Task: estimate the DFT (r2SCAN) result for a (101) slab of Mg-Hf-Ir compound MgHf$_{2}$Ir$_{3}$ (P4/mmm, No. 123) (9.0 Å film).
Answer: E$_{surf}$ 2.42 J/m2

Q: What does DFT (LDA) give for a tin-for-bismuth substitution (SnBi) in nickel platinum bismuth oxide NiPtBi$_{2}$O$_{8}$ (P2/m, No. 10) (1 in 4) (remark: doubtful: it includes the strain energy of another functional's geometry)?
A: The substitution energy E$_{sub}$ is -2.43 eV.

Task: estimate the DFT (PBEsol) result for a neutral gallium-on-selenium antisite (Ga$_{Se}$) (next to 3 Mn) in manganese gallium vanadium selenide Mn$_{3}$GaVSe$_{8}$ (R3m, No. 160) (26-atom cell) (remark: doubtful).
Answer: mean outward relaxation of the nearest neighbours around the defect 0.024 angstrom and largest host-atom relaxation distance 0.056 angstrom

Task: estimate the DFT (PBEsol) result for a neutral Br-on-Hg antisite (site 3 of 3) in Hg5O4Br2 (Ibam) (44-atom cell, from the pure elements).
Answer: E$_{f}$ 1.56 eV

Task: estimate the DFT (PBEsol) result for ScAgGa (P-62m).
Answer: lowest ω$_{opt}$(Γ) (< 0 if imaginary) 87.57 cm-1

Task: estimate the DFT (r2SCAN) result for a (11$\bar{2}$0) slab of strontium nickel copper phosphide Sr$_{2}$NiCuP$_{2}$ (P$\bar{6}$m2, No. 187) (4.0 Å film).
Answer: electronic density of states near the Fermi level (within about 0.2 eV) 0.586 states/eV per atom

Task: estimate the DFT (PBEsol) result for a platinum-for-gold substitution (PtAu) in Y-Au-Al compound YAuAl (Pnma, No. 62) (1 in 8).
Answer: electronic density of states near the Fermi level (within about 0.4 eV) 0.557 states/eV per atom

Task: estimate the OFR2 result for Cd4Te3Se (Cm).
Answer: calculated electronic band gap 0.71 eV

Q: What does HISS give for a neutral Ga-on-Sc antisite in ScRuGa (P-62m) (27-atom cell)?
A: The electronic density of states near the Fermi level (within about 0.4 eV) is 0.336 states/eV per atom.

Q: What does DFT (r2SCAN) give for CdHgO2 (R-3m)?
A: The E$_{form}$ is -0.84 eV atom⁻¹.

Q: What does HISS give for a neutral titanium vacancy (VTi) in calcium titanium iridium germanide CaTiIr$_{2}$Ge (I$\bar{4}$m2, No. 119) (25-atom cell)?
A: The electronic density of states near the Fermi level (within about 0.4 eV) is 0.406 states/eV per atom.

Q: What does DFT (LDA) give for neutral interstitial hydrogen (H$_{i}$) in hafnium copper silicide Hf$_{3}$Cu$_{4}$Si$_{4}$ (C2/m, No. 12) (33-atom cell, from the pure elements) (remark: doubtful: it includes the strain energy of another functional's geometry)?
A: The E$_{f}$ is 0.11 eV.

Q: What does DD-RSH-CAM give for P substituting for O (site 1 of 2) in LuH2O2Cl (Pnma) (1 in 16) (remark: doubtful)?
A: The calculated width of the largest electronic gap close to E$_{F}$ is 2.992 eV.

Q: What does DFT (r2SCAN) give for a neutral titanium-on-hafnium antisite (Ti$_{Hf}$) (site 2 of 2) in hafnium titanium vanadium oxide Hf$_{2}$TiVO$_{8}$ (Pmmm, No. 47) (36-atom cell)?
A: The net magnetic moment of the simulation cell (spin only) is 3 μB and the largest atomic spin magnetic moment is 0.918 μB.

Q: What does r²SCAN+rVV10 give for the (11-20) surface of La2PAs (R-3m) (6.4 Å film)?
A: The calculated electronic band gap is 0.00 eV.

Task: estimate the r²SCAN+D3(BJ) result for a 2D slab of boron monoselenide (P$\bar{3}$m1, No. 164) (1 layer).
Answer: E$_{vac}$ − E$_{CBM}$ 2.61 eV

Q: What does r²SCAN+SOC give for a lead-for-copper substitution (PbCu) in barium lanthanum copper sulfide BaLaCuS$_{3}$ (Pnma, No. 62) (1 in 8) (remark: doubtful: it includes the strain energy of another functional's geometry)?
A: The substitution energy E$_{sub}$ is 3.06 eV.

Task: estimate the DFT (PBEsol) result for a silicon-for-oxygen substitution (SiO) in cubic stannic oxide (Pa$\bar{3}$, No. 205) (1 in 16).
Answer: substitution energy E$_{sub}$ 5.25 eV

Task: estimate the DFT (r2SCAN) result for Pd substituting for B in BN (F-43m) (1 in 27) (remark: doubtful).
Answer: largest atomic spin magnetic moment 0.967 μB

Q: What does PBEsol+U give for a (110) slab of Ho-Ni-Bi compound HoNiBi (F$\bar{4}$3m, No. 216) (4.5 Å film) (remark: doubtful: it includes the strain energy of another functional's geometry)?
A: The E$_{surf}$ is 0.59 J/m2.

Task: estimate the DFT (PBEsol) result for Cu2MgSnSTe3 (Cm).
Answer: cell volume per atom 26.8 Å^3/atom

Q: What does BLYP give for a (101) slab of Nb-Co-In compound Nb$_{2}$Co$_{2}$In (P4/mbm, No. 127) (7.0 Å film)?
A: The electronic density of states near the Fermi level (within about 0.2 eV) is 1.021 states/eV per atom.

Task: estimate the hybrid DFT (HSE06) result for the Ni-Ag-Al compound NiAgAl$_{2}$ (P4/mmm, No. 123).
Answer: electronic density of states near the Fermi level (within about 0.4 eV) 0.197 states/eV per atom

Q: What does evGW@r²SCAN give for Li3AlGa2O6 (Cm)?
A: The calculated width of the largest electronic gap close to E$_{F}$ is 4.277 eV and the calculated energy of the lowest unoccupied state relative to the highest occupied state is 4.277 eV.

Q: What does hybrid DFT (HSE06) give for a gold-for-silver substitution (AuAg) (6-fold site) in Ag$_{4}$TeO$_{4}$S (P2$_{1}$3, No. 198) (1 in 16)?
A: The substitution energy E$_{sub}$ is 0.42 eV.

Task: estimate the DFT (PBEsol) result for the thallium aluminum selenide TlAlSe$_{2}$ (I4/mcm, No. 140).
Answer: B$_{0}$ 34 GPa

Q: What does BLYP give for a (100) thin film of W-Ru-Ni compound W$_{2}$RuNi (about 8 Å thick ({110} on the underlying tetragonal axes), with Ir for the outermost Ni)?
A: The vacuum work function is 4.50 eV.

Q: What does DFT (r2SCAN) give for a (11$\bar{2}$0) slab of hafnium indium carbide (R3m, No. 160) (6.6 Å film)?
A: The E$_{surf}$ is 2.22 J/m2.

Task: estimate the DFT (r2SCAN) result for the tin zirconium bromide SnZrBr$_{6}$ (R$\bar{3}$, No. 148).
Answer: directionally averaged hole effective mass (harmonic mean) 1.289 m₀

Q: What does BEEF-vdW give for a (11$\bar{2}$0) slab of Co-Ni compound CoNi (P$\bar{6}$m2, No. 187) (6.1 Å film)?
A: The electronic density of states near the Fermi level (within about 0.2 eV) is 1.345 states/eV per atom, the degree of spin polarisation around E$_{F}$ is -77.31 % and the largest atomic spin magnetic moment is 1.905 μB.

Task: estimate the DFT (PBEsol) result for a tungsten-for-molybdenum substitution (WMo) in Mo-Fe-Ir compound MoFeIr$_{6}$ (P4/mmm, No. 123) (1 in 4) (remark: not the ground state).
Answer: substitution energy E$_{sub}$ -0.09 eV

Task: estimate the DFT (LDA) result for a neutral silicon-on-nickel antisite (SiNi) in titanium cobalt nickel silicide Ti$_{2}$CoNi$_{2}$Si$_{4}$ (P$\bar{3}$m1, No. 164) (36-atom cell).
Answer: electronic density of states near the Fermi level (within about 0.4 eV) 0.385 states/eV per atom